Calculated properties

When B2 PdAl in Pm-3m is calculated with r2SCAN meta-GGA, the volume is 14 Å3/atom.
We ran r2SCAN meta-GGA on monoclinic C12 N4 Nb8 O1 Sc4 Ti4 in Cm (no spin) and found that its volume is 11 Å3/atom.
When triclinic Cr5 Mo1 O24 Sc4 in P1 is calculated with r2SCAN+rVV10, the volume is 13 Å3/atom.
We ran r2SCAN meta-GGA on trigonal C2 In2 Ti3 in P-3m1 and found that its volume is 15 Å3/atom.